Compound; Space group; Theory; Remark; Result
Ti₂Ba₃O₇; Imm2, No. 44; HSE06; doubtful: it includes the strain energy of another functional's geometry; energy of formation -3.20 eV per atom
NiHf₆As₂; P6̄2m, No. 189; SevenNet-l3i5 (machine-learned potential); -; "elastic constant C44 48.90 GPa; Poisson's ratio (Hill average) 0.365; longitudinal speed of sound in a polycrystal 3.716 km/s; transverse speed of sound in a polycrystal 1.713 km/s; elastic Debye temperature 215.7 K"